{"compound": "TiWAl", "space_group": "Fmm2", "method": "WC", "density of states within about 0.2 eV of the Fermi level [states/eV per atom]": 0.803}
{"compound": "ScInN2", "space_group": "R-3m", "method": "MACE-MPA-0 (machine-learned potential)", "volume [Å³ per atom]": 12.3}
{"compound": "SnSi5", "space_group": "Amm2", "method": "r2SCAN", "volume [Å³ per atom]": 22.3}
{"compound": "TaMoS4", "system": "sheet", "method": "r2SCAN", "calculated band gap [eV]": 0.00}
{"compound": "CsPbCl2F", "space_group": "Cmmm", "method": "PBE", "electron effective mass [electron masses]": 0.33}
{"compound": "ordered Sn0.375Si0.625", "space_group": "P1", "system": "As substitutional on Si (site 4 of 5), 1 in 20", "method": "PET-OMAD-S (machine-learned potential)", "substitution energy [eV]": 0.29}
{"compound": "ScZnInO4", "space_group": "R3m", "system": "F substituting for O (next to 1 Sc and 3 Zn), 1 in 16", "method": "LDA", "calculated widest gap near the Fermi level [eV]": 1.749, "calculated gap between filled and empty levels [eV]": 0.000}
{"compound": "Y4P2Se3", "space_group": "P-43m", "method": "PBE", "electron effective mass [electron masses]": 0.21}
{"compound": "ordered Ga0.2Al0.8Sb (100) surface", "space_group": "Imm2", "system": "6.5 Å film", "method": "PBEsol", "mean distance to the nearest neighbour [Å]": 2.662, "distance between the film's outermost nuclei [Å]": 4.883, "shortest distance between two atoms [Å]": 2.639}
{"compound": "BN", "space_group": "P-6m2", "system": "ultrathin sheet, 2 layers", "expt.": "BN (cubic, F-43m): electron affinity = -0.3 eV", "method": "rev-vdW-DF2", "remark": "doubtful", "electron affinity [eV]": 1.66}
{"compound": "GeP", "space_group": "C2/m", "system": "sheet, 1 layer", "method": "LDA", "ionization energy [eV]": 5.64}
{"compound": "HfTaPtSe6", "system": "S substitutional on Se (next to 1 Hf and 2 Ta) in a sheet, 1 in 18", "method": "LDA", "remark": "doubtful", "density of states within about 0.4 eV of the Fermi level [states/eV per atom]": 0.358}
{"compound": "BiCrO3", "space_group": "R32", "system": "neutral O monovacancy (6-fold site), 30-atom cell", "method": "PBE", "mean outward shift of the defect site's first shell of neighbours [Å]": -0.093, "largest shift of a host atom [Å]": 0.313}
{"compound": "MnHfO3", "space_group": "R3c", "method": "WC", "largest spin moment on one atom [μB]": 4.261}
{"compound": "GaAl3Sb4", "space_group": "R3m", "system": "Si substituting for Sb (site 1 of 4), 1 in 16", "method": "r2SCAN", "calculated widest gap near the Fermi level [eV]": 0.947, "calculated gap between filled and empty levels [eV]": 0.000}
{"compound": "CdHgSeTe", "space_group": "P3m1", "system": "neutral F in an interstitial position, 36-atom cell, from the pure elements", "method": "PET-MAD-S 1.6 (machine-learned potential)", "formation energy [eV]": -2.27}
{"compound": "K", "space_group": "Im-3m", "system": "(111) surface, 16.6 Å film", "method": "RPBE", "remark": "doubtful", "density of states within about 0.2 eV of the Fermi level [states/eV per atom]": 0.862}
{"compound": "Zn6S5Te", "space_group": "Cm", "system": "In substitutional on Zn (site 5 of 6), 1 in 12", "method": "HSEsol", "remark": "doubtful", "calculated widest gap near the Fermi level [eV]": 0.794, "net spin moment of the cell [μB]": 0.000, "largest spin moment on one atom [μB]": 0.000}
{"compound": "BaSrTiZrO6", "space_group": "F-43m", "system": "N substitutional on O, 16.7% N", "method": "PBE", "net spin moment of the cell [μB]": 1, "largest spin moment on one atom [μB]": 0.263}
{"compound": "Hf2ZrTi2N5 (110) surface", "space_group": "I4/mmm", "system": "8.8 Å film", "method": "PW91", "remark": "doubtful: it includes the strain energy of another functional's geometry", "surface energy [J/m²]": 1.43}
{"compound": "HfSnO4", "space_group": "Cmmm", "system": "under +1.6% of biaxial strain in the (100) plane ({110} on the underlying tetragonal axes)", "method": "HSE06@PBE", "calculated widest gap near the Fermi level [eV]": 3.722, "calculated gap between filled and empty levels [eV]": 3.722}
{"compound": "bcc Au", "method": "MS2", "density of states within about 0.4 eV of the Fermi level [states/eV per atom]": 0.282}
{"compound": "ordered Cd0.5Hg0.5Se", "space_group": "P3m1", "system": "neutral Hg monovacancy, 36-atom cell", "method": "PBEsol", "net spin moment of the cell [μB]": 0.038, "largest spin moment on one atom [μB]": 0.002}
{"compound": "half-Heusler TiCoSb (110) surface", "space_group": "F-43m", "system": "12.5 Å film", "method": "LAK", "remark": "doubtful: it includes the strain energy of another functional's geometry", "surface energy [J/m²]": 1.76}